Simulation summary

Q: What does r2SCAN+U give for orthorhombic perovskite lanthanum chromite (temperature: 600) (remark: without scattering by spins)?
A: The largest principal value of the r2SCAN+U BTE lattice thermal conductivity tensor at 600 K is 3.45 W m-1 K-1, the average lattice thermal conductivity of the isotopically pure crystal at 600 K (BTE, r2SCAN+U) is 3.20 W m-1 K-1, the a-axis lattice thermal conductivity κ$_{lat}$ at 600 K (r2SCAN+U, phonon BTE) is 3.37 W m-1 K-1, the b-axis κ$_L$ at 600 K from the phonon BTE with r2SCAN+U is 2.74 W m-1 K-1 and the κ$_L$ along c at 600 K (r2SCAN+U, phonon BTE) is 3.45 W m-1 K-1.

Q: What does r2SCAN+rVV10 give for Nb$_2$PdTe$_6$ (space group P-31m)?
A: The V/N is 27.8 A^3/atom.

Task: estimate the r2SCAN+rVV10 result for NaLiCa$_4$Sb$_2$O$_2$(111) (space group P-4m2).
Answer: surface energy per unit area 0.84 J/m2

Task: estimate the r2SCAN with independent particles and HSE06's gap, where absorption reaches 1 per μm result for AgCuF$_5$ (space group C2/c) (gap: HSE06, wavelength: 193, thickness: 500) (remark: by direct transitions alone, 0.10 eV above the indirect gap).
Answer: absorption onset (α = 1 μm⁻¹) 2.21 eV

Task: estimate the Boltzmann equation in r2SCAN result for Sc$_3$Al$_5$O$_{12}$ (space group Ia-3d).
Answer: mean phonon Γ/ω at room temperature (r2SCAN BTE) 2.58 %

Q: What does DFT (r2SCAN) give for Ca$_3$C$_6$P$_2$ (space group P-3m1)?
A: The magnetization M is 0.00 μB per atom.

Q: What does DFT (r2SCAN) give for MoO$_3$ (space group I23) (temperature: 300)?
A: The c-axis lattice thermal conductivity at room temperature from the Boltzmann transport equation with r2SCAN is 5.06 W m-1 K-1.

Task: estimate the DFT (r2SCAN) result for Na$_7$As (space group P4/mmm).
Answer: ω$_p$,mid/ω$_p$,max (principal values) 1, solar absorptivity of a planar surface 48 %, daylight transmittance at a film thickness of 10 nm 50 %, Q$_{LSP}$ (−ε′/ε″) at 555 nm 0.50, R at 555 nm 50 % and ΔR between polarizations at 555 nm 16 points

Task: estimate the DFT (r2SCAN) result for CaInO2 (space group R-3m).
Answer: magnetization M 0.00 μB per atom

Task: estimate the r2SCAN+rVV10 result for Mg$_2$Ni$_3$Ge (space group R-3m).
Answer: magnetization M 0.00 μB per atom

Q: What does rev-vdW-DF2 give for Tl2MgTe2 (space group R-3m)?
A: The magnetization M is 0.00 μB per atom.

Task: estimate the r2SCAN+U result for Sr2OsMoO6 (space group P21/c).
Answer: elastic shear modulus 77 GPa and tensile modulus 201 GPa